- splitting of an adsorbed O₂ molecule into 2 O adatoms on O-precovered Ir(211), initial O coverage 9.1 nm⁻², in-plane cell area 1.09 nm²: harmonic transition-state theory on r2SCAN+rVV10//rev-vdW-DF2 (remark: the same calculation in rev-vdW-DF2 missed its lab check on clean surfaces' barriers; the layer rearranges into a higher form than its reference, and a lower one may exist; the layer has a lower arrangement that the search missed; the search may have missed a lower arrangement of the layer) log10 of the rate constant of the forward reaction in s⁻¹ at 200 °C 9.6, log10 of the rate constant of the forward reaction in s⁻¹ at 300 °C 10.2, log10 of the rate constant of the forward reaction in s⁻¹ at 400 °C 10.7, lg(k_rev/s⁻¹) at 300 °C, site-normalised, unit coverages -1.6
- bond-breaking step RhCl₃* → RhCl₂* + chlorine adatom on rhodium (111) with a preadsorbed CO density of 9.9 nm⁻², in-plane cell area 1.01 nm²: harmonic transition-state theory on optB88-vdW//rev-vdW-DF2 (remark: the same calculation in rev-vdW-DF2 missed its lab check on clean surfaces' barriers; may be too fast, as any rise to the separated fragments isn't counted) log10 of the rate constant of the forward reaction in s⁻¹ at 200 °C 9.5, log10 of the rate constant of the forward reaction in s⁻¹ at 300 °C 10.2, log10 of the rate constant of the forward reaction in s⁻¹ at 400 °C 10.7, log10 of the reactive sticking coefficient at 300 °C, neglecting site blocking by the layer 0.0
- the reaction CH3CCH* → CH3CC* + H* on Al/Ni-terminated NiAl(110) precovered with 5.3 Al(CH3) per nm², 0.94 nm² cell: harmonic transition-state theory on r2SCAN+rVV10//rev-vdW-DF2 (remark: the same calculation in rev-vdW-DF2 missed its lab check on clean surfaces' barriers; the layer rearranges into a higher form than its reference, and a lower one may exist) log10 of the rate constant of the forward reaction in s⁻¹ at 200 °C -1.1, log10 of the rate constant of the forward reaction in s⁻¹ at 300 °C 1.6, log10 of the rate constant of the forward reaction in s⁻¹ at 400 °C 3.6, lg(k_rev/s⁻¹) at 300 °C, site-normalised, unit coverages 2.2
- reaction Ru(tmm)(CO)3* → Ru(tmm)(CO)2* + CO* on Al-terminated RuAl(100) precovered with 16.1 H per nm², 1.61 nm² cell, tmm: trimethylenemethane: harmonic transition-state theory on rev-vdW-DF2 (remark: this method missed its lab check on clean surfaces' barriers; may be too fast, as any rise to the separated fragments isn't counted) log10 of the rate constant of the forward reaction in s⁻¹ at 200 °C 9.9, log10 of the rate constant of the forward reaction in s⁻¹ at 300 °C 10.3, log10 of the rate constant of the forward reaction in s⁻¹ at 400 °C 10.6, log10 of the reactive sticking coefficient at 300 °C, neglecting site blocking by the layer 0.0